{"compound": "amorphous InGaZnO_x (In/Ga/Zn molar ratio 10/1/1)", "system": "defect-free, quenched sample 6", "method": "r2SCAN ΔSCF", "remark": "such values missed their lab check; a learned potential made the glass", "mean O 1s − In 3d core-level binding energy difference minus that of crystalline In2O3 [eV]": -0.07, "average O 1s − Ga 2p core-level binding energy difference minus that of crystalline β-Ga2O3 [eV]": -0.58, "mean O 1s − Zn 2p core-level binding energy difference minus that of crystalline ZnO [eV]": -0.52}